compound	symmetry	case	theory	remark	equilibrium charge state q at the dislocation core for E_F = E_VBM + E_g/2 [e]	lowest-formation-energy charge state in the bulk crystal, E_F at midgap [e]	+1/-1 charge-state transition energy in the bulk crystal, away from the dislocation, referenced to the bulk valence band edge [eV]
SiC (silicon carbide)	F-43m	H_i at the Si-terminated core of the 30° Shockley partial, Burgers vector 1/6⟨112⟩, line along ⟨110⟩, glide plane (111), core structure: glide set, with its core atoms paired along the line, one defect per 12.3 Å of line	HSE06 on r²SCAN geometries	not checked against measurements	1	1	1.75